r2SCAN+rVV10 run on amorphous SiO2 with 4.1 OH per nm², reaction O-[C3H9Si]* + Hf(NEtMe)4 → O-Hf(NEtMe)3* + [C3H9Si]NEtMe (Hf(NEtMe)4 = tetrakis(ethylmethylamido)hafnium) at a full inhibitor layer of (dimethylamino)trimethylsilane (bound by SiMe3(NMe2) + H* → SiC3H9* + C2H7N; 2.8 per nm²), less one molecule per cell,, 1.45 nm² cell (remark: not checked against measurements; one patch of a glass that a learned potential made; other bonds change too; the slab has a lower form) finished: reaction energy (from the separated reactants to the separated products) = -2.08 eV
ωB97M-V/SMD//B3LYP-D4 run on Ge–Si bond-breaking step for Ge(OSiH3)3-SiH3 + OH⁻ in aqueous solution (cluster model of the SiGe underlying the native oxide), 3 further explicit waters, etchant at 1 mol/L, associative path (remark: this method missed its lab check) finished: electronic energy of the reactant complex relative to the separated reactants = -34.7 kJ/mol, electronic energy of the first transition state relative to the separated reactants (Ge-O forms and H transfer) = -34.6 kJ/mol, electronic energy of the first intermediate relative to the separated reactants (adduct) = -99.6 kJ/mol, electronic energy of the second transition state relative to the separated reactants (Ge-Si breaks) = 24.7 kJ/mol, electronic energy of the second intermediate relative to the separated reactants (with the bond broken and a new group on the center) = 23.0 kJ/mol, electronic energy of the third transition state relative to the separated reactants (H transfer) = 30.4 kJ/mol
HSE run on monoclinic ZrO2 (space group P21/c), Ti on Zr's site, charge +2, spin 1, about C1 symmetry, nucleus: Zr with 7 O at 2.02 to 2.33 Å, 2.33 Å from the atom with the most spin (remark: hardly checked against measurements for such a metal; a lower, rearranged state exists; the isotropic part is numerically unsure by about 3 MHz; the isotropic part lacks core polarization) finished: principal ⁹¹Zr hyperfine value (smallest in size) = 8.21 MHz, principal ⁹¹Zr hyperfine value (middle in size) = 8.74 MHz, principal ⁹¹Zr hyperfine value (largest in size) = 8.89 MHz
r²SCAN run on aluminum interstitial in amorphous CaMgSi2O6, charge 0, mean over cells (remark: not checked against measurements; a learned potential made the glass; charge or spin leaves the guest in some cells; a lower path may be missing) finished: barrier to migrate 10 Å from its lowest site = 3.88 eV
optB88-vdW//rev-vdW-DF2 run on the reaction cyclo[C(C(C)(CH3))CHCC(C)CHCH]* + O* → cyclo[C(C(C)(CH2))CHCC(C)CHCH]* + OH* on Ru(10-11) (remark: not checked against measurements) finished: reaction energy (each species adsorbed separately) = 0.71 eV
DD-PBE0 run on interstitial hydrogen in amorphous indium gallium zinc oxide (In:Ga:Zn = 1:3:2), 168-atom sample no. 1, Fermi level at the conduction band minimum, against ½H2 (remark: a learned potential made the glass; not checked against measurements) finished: formation energy at the most stable site (charge +1) = -0.31 eV, formation energy at the most stable site (charge -1, counting only the hydride at -1) = -0.11 eV
optB88-vdW//rev-vdW-DF2 run on cobalt disilicide (CoSi2) (space group Fm-3m), (210)-oriented surface, outer planes as cut: Co/Si2/Co/Si2 at depths of 0.0/0.6/1.2/1.8 Å (remark: not checked against measurements) finished: surface energy (at mid-range chemical potentials) = 2.3 J/m²
r2SCAN with HSE06 band edges run on rutile titanium dioxide, Ca-for-Ti substitution (Ca_Ti) (remark: a further charge may be stable) finished: highest stable charge = 0.00 e, lowest stable charge = -2 e